Simulation summary

Formula  Symmetry  expt.  Functional  Result
Ag3HfF7  Cm, monoclinic  -  r2SCAN + spin-orbit coupling  SOC-induced valence-band spin splitting 43 meV; spin splitting of the conduction band 0.00 meV
TaPt9Al2  P4/mmm, tetragonal  -  DFT (r2SCAN)  imaginary part of the interband dielectric function at 0.5 eV 23; imaginary part of the interband dielectric function at 0.75 eV 22; imaginary part of the interband dielectric function at 1 eV 29; imaginary part of the interband dielectric function at 1.25 eV 31; imaginary part of the interband dielectric function at 1.5 eV 31; imaginary part of the interband dielectric function at 2 eV 36
W2O2Te3Se4Cl8  Cc, monoclinic  -  r2SCAN+U+rVV10  Js 0.048 T
Pb3(XeF2)11(PF6)6  C2/m, monoclinic  -  r2SCAN+rVV10  electron effective mass along b 1.2 m₀; effective mass of electrons along the crystallographic a axis 1.2 m₀; electron effective mass perpendicular to the ab plane 2.6 m₀
Ba3CdU2S9  P-3m1, trigonal  -  hybrid DFT (HSE06)  theoretical energy band gap 2.0 eV
VMnIrZn  F-43m, cubic  -  r2SCAN + spin-orbit coupling  Mn orbital moment for magnetization along the a axis 0.030 Bohr magnetons; Ir orbital moment for magnetization along the a axis 0.064 Bohr magnetons
Mg12RuZn6  R-3, rhombohedral  -  DFT (r2SCAN)  formation energy per atom -0.1 eV per atom
C24H34N2O12  P-1, triclinic  -  hybrid DFT (HSE06)  theoretical lowest direct bandgap 3.11 eV; theoretical band gap with SOC 3.06 eV
BaZn(TeO3)Cl2  Pnma, orthorhombic  BaZn(TeO3)Cl2 (orthorhombic): optical gap = 4.48 eV  DFT (r2SCAN)  theoretical lowest direct bandgap 4.31 eV; theoretical band gap with SOC 4.24 eV
aeschynite-type YCrWO6  -  -  r2SCAN+U  bulk modulus B0 181 GPa
Cs2Ce2TeS3  P3m1, trigonal  -  r2SCAN+rVV10  me* (∥ ab) 1.9 m₀; conduction-band effective mass along c 1.9 m₀
MoMnFe4  F-43m  -  DFT (r2SCAN)  smallest iron–iron separation d_min 2.38 Å; nearest-neighbour bond length d(Mn–Fe) 2.80 Å; nearest-neighbour bond length d(Mo–Fe) 2.80 Å
BeCN2  I-42d  -  r2SCAN shifted to the HSE06 gap  long-wavelength refractive index 1.92; high-frequency dielectric constant 3.70; n at 589 nm 1.96; long-wavelength Δn 0.597; birefringence at 589 nm 0.639; νd 39
Fe3Co2Ni3  Immm, orthorhombic  -  DFT (r2SCAN)  occupation n_3d per Fe atom 6.7; occupied Fe 3d band center relative to the Fermi level -3.07 eV; occupation n_3d per Co atom 7.8; occupied Co 3d band center relative to the Fermi level -2.82 eV; occupation n_3d per Ni atom 8.8; occupied Ni 3d band center relative to the Fermi level -2.45 eV
InTiS2  R-3m, rhombohedral  -  DFT (r2SCAN)  nearest-neighbour bond length d(Ti–S) 2.42 Å; nearest-neighbour bond length d(In–S) 2.86 Å
hexagonal Gd2O3  P-3m1, trigonal  -  DFT (r2SCAN)  hole effective mass in the ab plane 2.7 m₀; c-axis hole mass mh,c 1.2 m₀
Mg5Ag4Zn2  P-1  -  DFT (r2SCAN)  optical reflectivity R at 450 nm 79 %; optical reflectivity R at 550 nm 73 %; optical reflectivity R at 633 nm 67 %; optical reflectivity R at 650 nm 67 %
Fe4OF7  Cm, monoclinic  -  r2SCAN+U  occupation n_3d per Fe atom 6.0; mean energy of the filled iron 3d states measured from the valence band edge -4.18 eV; occupation n_2p per O atom 5.2; mean energy of the filled oxygen 2p states measured from the valence band edge -3.47 eV; occupation n_2p per F atom 5.7; mean energy of the filled fluorine 2p states measured from the valence band edge -5.67 eV
W3Al8  C2/m, monoclinic  -  DFT (r2SCAN)  occupation n_5d per W atom 5.5; occupied W 5d band center relative to the Fermi level -2.34 eV; occupation n_3p per Al atom 2.1; occupied Al 3p band center relative to the Fermi level -4.21 eV
HgCdRe2O8  C2/m, monoclinic  -  r2SCAN+rVV10  mh* (∥ b) 1.6 m₀; mh* along a 5.1 m₀
Hf3RhPd2Ga3  P-6, hexagonal  -  DFT (r2SCAN)  DOS at the Fermi level 0.22 per eV per atom
CsFeCl4  Pnma  -  r2SCAN+U+rVV10  largest magnetic moment from the spin density integrated over an atomic sphere 3.90 Bohr magnetons; energy of the most stable non-altermagnetic spin configuration with respect to the most stable altermagnetic one -0.7 meV per magnetic atom
Bi3O4F  C2/m, monoclinic  -  r2SCAN+rVV10  occupation n_6s per Bi atom 1.7; mean energy of the filled bismuth 6s states measured from the valence band edge -8.22 eV; occupation n_6p per Bi atom 1.4; mean energy of the filled bismuth 6p states measured from the valence band edge -3.46 eV; occupation n_2p per O atom 5.0; mean energy of the filled oxygen 2p states measured from the valence band edge -2.34 eV
MnFeIrSi  F-43m, cubic  -  DFT (r2SCAN)  theoretical band gap with SOC 0.00 eV
CsCl-type ZrPt  -  -  DFT (r2SCAN)  shear modulus μ 17.7 GPa; E-modulus 51.3 GPa; Poisson ratio 0.45; mass per unit volume 12.7 g/cm³; bulk modulus 178 GPa; AU 2.9
CuNiCoS4  Imma, orthorhombic  -  DFT (r2SCAN)  net spin moment 0.0 μ_B/atom
C2H10Br2N4OS2  P2/c  -  r2SCAN+rVV10 shifted to the HSE06 gap  long-wavelength refractive index 1.77; high-frequency dielectric constant 3.13; n at 589 nm 1.80; long-wavelength Δn 0.179; birefringence at 589 nm 0.194; νd 32
Rb3PbMg2F9  P-3m1, trigonal  -  DFT (r2SCAN)  nearest-neighbour bond length d(Mg–F) 1.98 Å; nearest-neighbour bond length d(Pb–F) 2.40 Å; nearest-neighbour bond length d(Rb–F) 2.96 Å
C14H12O8S  P-1  -  r2SCAN+rVV10  volume per atom 9 Å³/atom
Mn3Ga2Al2  C2/m, monoclinic  -  DFT (r2SCAN)  shear modulus μ 71.1 GPa; E-modulus 172 GPa; Poisson ratio 0.21; mass per unit volume 6.01 g/cm³; bulk modulus 99.0 GPa; AU 0.59
Cs4CePm3S8  R-3m  -  r2SCAN+rVV10  E above hull 3 meV/atom; mass per unit volume 4.62 g/cm³; M_tot (excl. Pm 4f) 1 μB per formula unit
CaZnGa3  I4mm, tetragonal  -  DFT (r2SCAN)  imaginary part of the interband dielectric function at 3 eV 25; imaginary part of the interband dielectric function at 5 eV 5.6